DFT results

compound, symmetry, system, functional, remark, result
Ta₂NbCo₉, "P3̄m1, trigonal", +1.5% uniaxial strain along [11-20], PET-OMat-S (machine-learned potential), -, "energy difference ΔE with respect to the unstrained lattice 2.387 meV per atom; uniaxial stress (+ tensile, − compressive) 4.165 GPa"
NiPt3Pd2Au2, Fmm2, +2.25% biaxial strain in the (010) plane, MACE-MPA-0 (machine-learned potential), -, energy difference ΔE with respect to the unstrained lattice 13.81 meV per atom; direction-averaged in-plane stress σip (positive for tension) 5.795 GPa
PdCuSn8, C222, -1.2% uniaxial strain along [100], GGA-PBE, doubtful, energy difference ΔE with respect to the unstrained lattice 0.499 meV per atom
Pb₂HfSnO₆, "P4/m, tetragonal", -0.75% biaxial strain in the (001) plane, GGA-PBEsol, -, energy difference ΔE with respect to the unstrained lattice 1.509 meV per atom; direction-averaged in-plane stress σip (positive for tension) -2.230 GPa
Ga₄TeSe₂S, "R3m, rhombohedral", "+2.4% biaxial strain in the (0001) plane, other dimensions held", CHGNet 0.3.0+D3(BJ) (machine-learned potential), -, energy difference ΔE with respect to the unstrained lattice 4.625 meV per atom; direction-averaged in-plane stress σip (positive for tension) 1.399 GPa
ilmenite zinc tin trioxide, -, +1.5% biaxial strain in the (0001) plane, PET-OMat-S (machine-learned potential), -, energy difference ΔE with respect to the unstrained lattice 5.197 meV per atom; direction-averaged in-plane stress σip (positive for tension) 4.698 GPa
Li8PbO6, R-3, -3% biaxial strain in the (11-20) plane, MACE-MPA-0 (machine-learned potential), -, energy difference ΔE with respect to the unstrained lattice 8.854 meV per atom; direction-averaged in-plane stress σip (positive for tension) -5.111 GPa
Rb5CuSe3, P-62m, +3% biaxial strain in the (11-20) plane, PET-OMat-S (machine-learned potential), -, energy difference ΔE with respect to the unstrained lattice 3.269 meV per atom; direction-averaged in-plane stress σip (positive for tension) 0.445 GPa
Ga₄N₂PAs, "I4̄2m, tetragonal", "+3% biaxial strain in the (110) plane, other dimensions held", GGA-PBEsol, -, energy difference ΔE with respect to the unstrained lattice 21.68 meV per atom; direction-averaged in-plane stress σip (positive for tension) 6.833 GPa
Ba₄CaZr₅O₁₅, "Cmmm, orthorhombic", -1% uniaxial strain along [001], PET-OMat-S (machine-learned potential), -, "energy difference ΔE with respect to the unstrained lattice 1.252 meV per atom; uniaxial stress (+ tensile, − compressive) -2.699 GPa"
Ag₂TaNbO₆, "R3, rhombohedral", +4.5% biaxial strain in the (0001) plane, MACE-MPA-0 (machine-learned potential), -, energy difference ΔE with respect to the unstrained lattice 29.59 meV per atom; direction-averaged in-plane stress σip (positive for tension) 7.160 GPa
alpha-elemental gallium, -, -0.8% uniaxial strain along [010], MACE-MPA-0 (machine-learned potential), -, "energy difference ΔE with respect to the unstrained lattice 0.188 meV per atom; uniaxial stress (+ tensile, − compressive) -0.355 GPa"